Relaxed structures from a DFT study of La on Hf's site next to Si on Hf's site in HfZrO4 (Pc); polar orthorhombic phase, Hf and Zr in alternate (001) planes

They can include metastable forms, forms that only their symmetry keeps from distorting, and reference structures, such as a clean host or a free molecule. Many lattices were held, and may come from another functional. Learned potentials proposed many of the starting structures, and made any amorphous part.

A supercell with the defect (22 Hf, 1 La, 96 O, 1 Si and 24 Zr atoms, net moment 1 μB), relaxed in HSE06:
144
Lattice="-5.2731 -10.1022 5.0861 -5.25 5.0511 -10.1482 5.2808 -5.0511 -10.1641" pbc="T T T"
Zr -0.131 -1.215 -17.767
O -1.361 -4.85 -16.487
O -1.389 0.168 -16.46
O -0.685 -2.194 -15.935
Hf -2.38 -6.205 -15.221
Hf 0.208 -3.879 -15.236
Hf -2.427 -1.19 -15.2
O -3.81 -0.16 -13.962
O -1.185 0.201 -13.96
O -3.761 -5.212 -13.942
O -1.143 -4.86 -13.946
O -1.874 -7.243 -13.438
O 0.733 -2.873 -13.413
O -4.491 -2.827 -13.396
O -1.906 -2.177 -13.431
O -4.482 -7.845 -13.194
Zr 2.471 -3.877 -12.756
Zr -2.764 -8.926 -12.676
Zr -0.138 -6.247 -12.673
Zr -2.746 -3.848 -12.658
Zr -0.143 -1.162 -12.704
Zr -2.78 1.198 -12.667
Zr -5.378 -6.155 -12.612
O 3.733 -4.943 -11.489
O -4.025 -10.3 -11.422
O -1.374 -9.948 -11.442
O -4.032 -5.216 -11.373
O 1.188 -5.145 -11.415
O -1.423 -4.892 -11.39
O -4.05 -0.18 -11.4
O -1.448 0.163 -11.407
O -5.998 -7.245 -10.873
O -0.708 -7.248 -10.864
O -5.97 -2.199 -10.876
O -0.701 -2.216 -10.891
O -3.298 -7.952 -10.791
O -3.335 -2.857 -10.848
O -3.347 2.181 -10.846
O 1.944 -2.786 -10.681
Hf -2.45 -11.28 -10.179
Hf -5.081 -8.931 -10.174
Hf 0.192 -8.939 -10.194
Hf 2.794 -6.263 -10.147
Hf -2.45 -6.246 -10.115
Hf -5.079 -3.855 -10.111
Hf 0.137 -3.889 -10.121
Hf -2.433 -1.183 -10.142
Hf -5.078 1.181 -10.136
O -3.845 -10.3 -8.941
O -1.227 -9.913 -8.946
O 1.383 -5.301 -8.885
O -3.83 -5.229 -8.873
O -6.457 -4.873 -8.866
O -1.206 -4.881 -8.872
O -3.791 -0.179 -8.883
O -1.097 0.118 -8.904
O -6.452 0.156 -8.883
O 3.945 -4.981 -8.812
O 0.696 -7.963 -8.361
O -4.574 -7.894 -8.39
O 3.346 -7.314 -8.373
O -7.172 -2.189 -8.37
O -1.92 -12.27 -8.347
O -7.206 -7.215 -8.335
O -1.933 -7.214 -8.306
O -4.547 -2.868 -8.333
O 0.714 -2.933 -8.303
O -1.915 -2.204 -8.347
O -4.545 2.158 -8.325
Zr -0.185 -11.178 -7.683
Zr -2.883 -8.912 -7.641
Zr 2.475 -8.95 -7.615
Zr -0.164 -6.284 -7.598
Zr -5.422 -6.22 -7.598
Zr 2.444 -3.987 -7.585
Zr -8.052 -3.862 -7.606
Zr -2.783 -3.883 -7.591
Zr -5.403 -1.184 -7.601
Zr -0.148 -1.246 -7.598
Zr -2.755 1.172 -7.61
O -4.158 -10.134 -6.481
O -1.228 -9.612 -6.429
O -9.231 -5.307 -6.403
O 1.243 -10.322 -6.327
O 1.236 -5.255 -6.329
O -4.041 -5.226 -6.328
O -1.395 -4.87 -6.327
O -6.655 -4.846 -6.321
O -4.02 -0.187 -6.331
O -1.388 0.167 -6.345
O -8.512 -2.774 -5.854
O -3.36 -7.869 -5.821
O 1.938 -7.915 -5.806
O -6.002 -7.265 -5.818
O -3.333 -2.87 -5.783
O 1.911 -2.861 -5.817
O -5.925 -2.168 -5.784
O -0.713 -2.199 -5.799
O -3.334 2.175 -5.792
O -1.217 -11.58 -5.716
O -0.675 -7.217 -5.737
La 0.032 -13.776 -5.08
Hf -5.084 -8.921 -5.125
Hf -7.743 -6.199 -5.078
Hf -2.437 -6.233 -5.072
Hf -5.086 -3.875 -5.062
Hf 0.188 -3.881 -5.064
Hf -2.446 -1.187 -5.075
Hf 0.233 -8.93 -5.021
Si -2.592 -11.682 -4.733
O -3.59 -10.516 -4.044
O -9.08 -5.252 -3.768
O -3.831 -5.258 -3.815
O -6.447 -4.906 -3.812
O -1.194 -4.859 -3.81
O -3.824 -0.195 -3.813
O -1.212 0.2 -3.831
O -1.099 -9.812 -3.68
O -1.887 -12.383 -3.395
O -4.512 -8.038 -3.295
O -7.157 -7.273 -3.281
O -4.556 -2.884 -3.261
O 0.699 -2.854 -3.281
O -1.929 -2.19 -3.292
O -1.932 -7.204 -3.249
Zr -2.714 -8.955 -2.589
Zr -5.399 -6.287 -2.553
Zr -2.784 -3.882 -2.552
Zr -0.15 -6.223 -2.532
Zr -0.163 -1.176 -2.531
O -4.033 -10.283 -1.364
O -4.041 -5.25 -1.273
O -1.418 -4.86 -1.254
O -1.431 -9.923 -1.204
O -3.356 -7.92 -0.713
O -5.982 -7.258 -0.727
O -3.383 -2.853 -0.75
O -0.728 -2.19 -0.71
Hf -2.466 -11.294 0.021
Hf -5.078 -8.935 -0.023
Hf -2.446 -6.247 -0.009
O -3.861 -10.247 1.198
O -3.867 -5.253 1.247
O -4.631 -7.908 1.903
